Calculated properties

* monoclinic C₁₁H₈F₇N₂O₃PS (Pc): HSE theoretical Eg (direct) 4.07 eV, bandgap calculated with spin–orbit coupling (SOC) 4.07 eV
* trigonal Hg₂KCs₃H₈ (P-3m1): HSE theoretical Eg (direct) 4.26 eV, bandgap calculated with spin–orbit coupling (SOC) 4.22 eV, theoretical min. direct gap (incl. SOC) 4.22 eV
* triclinic NbCaF₆ (P-1): HSE theoretical Eg (direct) 2.35 eV
* C6H9BrN4O (P-1): r²SCAN+rVV10 theoretical Eg (direct) 3.57 eV
* tetragonal SrIF (P4/nmm): HSE theoretical Eg (direct) 5.53 eV, bandgap calculated with spin–orbit coupling (SOC) 5.17 eV, theoretical min. direct gap (incl. SOC) 5.17 eV
* tetragonal La₄SrON₄ (I4/m): HSE theoretical Eg (direct) 1.38 eV, bandgap calculated with spin–orbit coupling (SOC) 1.32 eV
* monoclinic MnCs₂O₄ (Cc): r²SCAN+U theoretical Eg (direct) 0.56 eV
* rhombohedral SnCd₃Cl₈ (R-3m): HSE theoretical Eg (direct) 4.26 eV, bandgap calculated with spin–orbit coupling (SOC) 3.34 eV, theoretical min. direct gap (incl. SOC) 4.25 eV
* orthorhombic Al₂Sr₃O₅Cl₂ (P2₁2₁2₁): r²SCAN theoretical Eg (direct) 4.96 eV
* monoclinic Gd₂RaF₈ (C2/m): HSE theoretical Eg (direct) 9.12 eV, bandgap calculated with spin–orbit coupling (SOC) 8.78 eV
* trigonal CoRbTeO₆ (P312): r²SCAN+U theoretical Eg (direct) 1.01 eV, bandgap calculated with spin–orbit coupling (SOC) 0.93 eV
* trigonal RuMnRbCl₆ (P312): HSE theoretical Eg (direct) 1.97 eV
* tetragonal TaNa₂FrSe₄ (I-42m): r²SCAN+rVV10 theoretical Eg (direct) 2.39 eV, bandgap calculated with spin–orbit coupling (SOC) 2.32 eV, theoretical min. direct gap (incl. SOC) 2.32 eV
* gamma-LiFeO2 (I41/amd): HSE theoretical Eg (direct) 3.55 eV
* tetragonal NpFr₄O₅ (I4): HSE theoretical Eg (direct) 3.59 eV
* RbOsH2Cl8 (P-1): HSE theoretical Eg (direct) 2.32 eV
* orthorhombic Tb₂LiRbS₄ (Cmcm): HSE (remark: 4f levels left out) theoretical Eg (direct) 2.86 eV
* AcPtGeO6 (P312): HSE theoretical Eg (direct) 0.91 eV
* trigonal Au₆RbCs₃S₅ (P31m): HSE theoretical Eg (direct) 3.12 eV, bandgap calculated with spin–orbit coupling (SOC) 2.99 eV, theoretical min. direct gap (incl. SOC) 3.03 eV
* trigonal VAlLiF₆ (P-31c): HSE theoretical Eg (direct) 4.79 eV
* tetragonal MgCs₂GeTe₄ (I-42m): HSE theoretical Eg (direct) 1.94 eV, bandgap calculated with spin–orbit coupling (SOC) 1.34 eV, theoretical min. direct gap (incl. SOC) 1.91 eV
* monoclinic C₁₀H₁₂CoN₂O₈S₂ (C2/c): HSE theoretical Eg (direct) 4.14 eV
* orthorhombic Mn₃LiF₇ (Cmcm): r²SCAN+U theoretical Eg (direct) 3.88 eV
* triclinic C₁₇H₁₀AgF₅N₄O₂ (P-1): HSE theoretical Eg (direct) 2.82 eV, bandgap calculated with spin–orbit coupling (SOC) 2.80 eV